TiTeS (P3m1, no. 156); G0W0 from r2SCAN; hot-electron inelastic mean free path at 5 eV calculated with G0W0 1.2 nm; quasihole lifetime at 2 eV from one-shot GW 6.5 fs; inelastic scattering length of holes at 2 eV in the G0W0 approximation 3.1 nm
ReWTa2 (P4/nmm, no. 129); G0W0 from r2SCAN; hot-electron inelastic mean free path at 5 eV calculated with G0W0 1.3 nm; quasihole lifetime at 2 eV from one-shot GW 13.3 fs; inelastic scattering length of holes at 2 eV in the G0W0 approximation 5.1 nm
AgS (F-43m, no. 216); G0W0 from r2SCAN; hot-electron inelastic mean free path at 5 eV calculated with G0W0 2.8 nm; quasihole lifetime at 2 eV from one-shot GW 1.4 fs; inelastic scattering length of holes at 2 eV in the G0W0 approximation 0.7 nm
AgTe3 (Im-3m, no. 229); G0W0 from r2SCAN; hot-electron inelastic mean free path at 5 eV calculated with G0W0 3.8 nm; quasihole lifetime at 2 eV from one-shot GW 4.3 fs; inelastic scattering length of holes at 2 eV in the G0W0 approximation 3.9 nm